DFT results

the gas-phase reaction Cu(hfac)(NCMe) → Cu(hfac) + MeCN (NCMe: acetonitrile, hfac: hexafluoroacetylacetonato) was studied in a collision-limit estimate on r2SCAN-D4//PBE0-D3(BJ) (remark: not checked against measurements), where its maximum possible log10 k∞ at 200 °C, k∞ in s⁻¹ equals -1.7, its maximum possible log10 k∞ at 300 °C, k∞ in s⁻¹ equals 1.5 and its maximum possible log10 k∞ at 400 °C, k∞ in s⁻¹ equals 3.7.